Calculated properties

r2SCAN meta-GGA run on LuP5O14 in C2/c, #15 finished: electron mass 5° off the c-axis = 0.59 mₑ, electron mass transverse to that direction = 0.52 mₑ